DFT results

Within PBEsol, cubic ZrOsIrAl (F-43m, #216) is found to have a wavenumber of the lowest-lying optical phonon at the Brillouin zone centre (negative if imaginary) of 171.6 cm⁻¹.
Within r2SCAN, cubic Be4S3O (P-43m, #215) is found to have a wavenumber of the lowest-lying optical phonon at the Brillouin zone centre (negative if imaginary) of 255.5 cm⁻¹, a mean high-frequency relative permittivity of 4.793, a long-wavelength refractive index n∞ averaged over polarisation directions of 2.189 and a double refraction (ne − no) of 0.000.
tetragonal Sr2MnSeO6 (I4/m, #87) was studied in PET-OMat-S (machine-learned potential) (remark: not the ground state), where its wavenumber of the lowest-lying optical phonon at the Brillouin zone centre (negative if imaginary) equals 29.10 cm⁻¹.
Within HSE06, Zn5S2SeTe2 (Cm) (+2% biaxial strain in the (001) plane) is found to have a wavenumber of the lowest-lying optical phonon at the Brillouin zone centre (negative if imaginary) of 54.68 cm⁻¹.
Mg3Zn3S5Se (P3m1) was studied in r2SCAN, where its wavenumber of the lowest-lying optical phonon at the Brillouin zone centre (negative if imaginary) equals 35.57 cm⁻¹, its average κL at 300 K equals 12.01 W m⁻¹ K⁻¹, its κL perpendicular to c at 300 K equals 14.49 W m⁻¹ K⁻¹ and its average lattice thermal conductivity of the isotopically pure crystal at 300 K equals 12.55 W m⁻¹ K⁻¹.
orthorhombic lead tetroxide (Pbam, #55) was studied in PBEsol, where its wavenumber of the lowest-lying optical phonon at the Brillouin zone centre (negative if imaginary) equals 30.05 cm⁻¹.
cubic Gd3ScO (Pm-3m, #221) was studied in MACE-MPA-0 (machine-learned potential) (remark: not the ground state), where its wavenumber of the lowest-lying optical phonon at the Brillouin zone centre (negative if imaginary) equals 85.03 cm⁻¹.
Pb2Ge3C (Cm) was studied in PET-OMAD-S (machine-learned potential), where its wavenumber of the lowest-lying optical phonon at the Brillouin zone centre (negative if imaginary) equals 37.14 cm⁻¹.
Within PBEsol, tetragonal Ga4AlN5 (I-4m2, #119) (at 4 GPa) is found to have a wavenumber of the lowest-lying optical phonon at the Brillouin zone centre (negative if imaginary) of 131.2 cm⁻¹, an average κL at 300 K of 119.2 W m⁻¹ K⁻¹, a κL perpendicular to c at 300 K of 137.4 W m⁻¹ K⁻¹ and an average lattice thermal conductivity of the isotopically pure crystal at 300 K of 134.4 W m⁻¹ K⁻¹.
tetragonal Cs2K2Mg4SbP3 (I4mm, #107) was studied in PET-OMat-S (machine-learned potential), where its wavenumber of the lowest-lying optical phonon at the Brillouin zone centre (negative if imaginary) equals 40.62 cm⁻¹.
Within rVV10, rhombohedral tetraarsenic trisulfide (R-3m, #166) (at 1.5 GPa) is found to have a wavenumber of the lowest-lying optical phonon at the Brillouin zone centre (negative if imaginary) of 15.90 cm⁻¹.
A15 V3Pt (Pm-3n, #223) (+2.4% biaxial strain in the (001) plane) was studied in MEAM (force field), where its wavenumber of the lowest-lying optical phonon at the Brillouin zone centre (negative if imaginary) equals 99.14 cm⁻¹.
Within SevenNet-0 (machine-learned potential), rhombohedral Mg2ZnCu3 (R-3m, #166) is found to have a wavenumber of the lowest-lying optical phonon at the Brillouin zone centre (negative if imaginary) of 85.50 cm⁻¹.
tetragonal HfZrMoZn (P4mm, #99) was studied in HSE06, where its wavenumber of the lowest-lying optical phonon at the Brillouin zone centre (negative if imaginary) equals 81.98 cm⁻¹.
HfPt2O6 (P-31m) was studied in BLYP, where its wavenumber of the lowest-lying optical phonon at the Brillouin zone centre (negative if imaginary) equals 146.8 cm⁻¹.
Within PBEsol, orthorhombic La3YSb4 (Cmmm, #65) is found to have a wavenumber of the lowest-lying optical phonon at the Brillouin zone centre (negative if imaginary) of 58.73 cm⁻¹.
Within SevenNet-0 (machine-learned potential), hexagonal Ta2InC (P63/mmc, #194) is found to have a wavenumber of the lowest-lying optical phonon at the Brillouin zone centre (negative if imaginary) of 28.58 cm⁻¹.
tetragonal NbRh (P4/mmm, #123) (+2.4% shear strain between [100] and [001]) was studied in HISS, where its wavenumber of the lowest-lying optical phonon at the Brillouin zone centre (negative if imaginary) equals 160.3 cm⁻¹.
monoclinic Al4GaNPAs3 (Cm, #8) was studied in r2SCAN, where its wavenumber of the lowest-lying optical phonon at the Brillouin zone centre (negative if imaginary) equals 50.10 cm⁻¹.
Within r2SCAN, double perovskite strontium aluminum tantalate (+3% biaxial strain in the (110) plane) is found to have a wavenumber of the lowest-lying optical phonon at the Brillouin zone centre (negative if imaginary) of 29.39 cm⁻¹, a mean high-frequency relative permittivity of 4.013 and a long-wavelength refractive index n∞ averaged over polarisation directions of 2.003.
tetragonal CaLa2Zn (P4/mmm, #123) (+1.6% biaxial strain in the (100) plane, other dimensions held) was studied in r2SCAN, where its wavenumber of the lowest-lying optical phonon at the Brillouin zone centre (negative if imaginary) equals 67.04 cm⁻¹.
tetragonal Lu2PdAg (P4/mmm, #123) (on the lattice of Y2PdAg) was studied in PBEsol, where its wavenumber of the lowest-lying optical phonon at the Brillouin zone centre (negative if imaginary) equals 61.26 cm⁻¹.
Within r2SCAN, monoclinic La6As3P (Cm, #8) (+1.5% uniaxial strain along [100]) is found to have a wavenumber of the lowest-lying optical phonon at the Brillouin zone centre (negative if imaginary) of 59.11 cm⁻¹.
Within PET-OMat-S (machine-learned potential), monoclinic Mo3Cu (P2/m, #10) is found to have a wavenumber of the lowest-lying optical phonon at the Brillouin zone centre (negative if imaginary) of 53.08 cm⁻¹.